We ran r2SCAN on Cu<sub>2</sub>LaBaGe<sub>2</sub> [P-3m1, No. 164] and found that its volume-normalised absorption cross-section of a small spherical particle in water over 400–700 nm is 23 μm²/μm³ and its volume-normalised absorption cross-section of a small spherical particle in water over 700–1350 nm is 5.6 μm²/μm³.
We ran r2SCAN on ReP<sub>4</sub> [Pbca, No. 61] and found that its P–P nearest-neighbor distance is 2.18 Å and its Re–P nearest-neighbor distance is 2.35 Å.
When Al<sub>3</sub>CuPt<sub>4</sub>La<sub>2</sub> [P-4m2, No. 115] is calculated with r2SCAN, the unscreened intraband plasma energy is 4.09 eV, the minimum unscreened plasma energy over polarizations is 2.63 eV, the lowest volume plasmon energy E<sub>p</sub> is 12.84 eV, the plasmonic quality factor −ε<sub>1</sub>/ε<sub>2</sub> at 633 nm is 0.41, the α<sub>s</sub> (opaque sample) is 39 % and the T<sub>vis</sub> of a 10 nm film is 32 %.
When Pt<sub>6</sub>IrRh<sub>5</sub> [Immm, No. 71] is calculated with r2SCAN, the unscreened intraband plasma energy is 7.49 eV, the plasmonic quality factor −ε<sub>1</sub>/ε<sub>2</sub> at 633 nm is 1.1, the α<sub>s</sub> (opaque sample) is 17 %, the T<sub>vis</sub> of a 10 nm film is 13 %, the hyperbolic bandwidth is 0.00 eV and the absorptive part ε<sub>2</sub> of the interband dielectric function averaged from 800 to 2500 nm is 59.